With r²SCAN, we obtain for ScNiGa2 [Cmcm] an enthalpy of formation of -0.7 eV per atom.
With r2SCAN+rVV10, we obtain for PdSSe [#164] an enthalpy of formation of -0.3 eV per atom.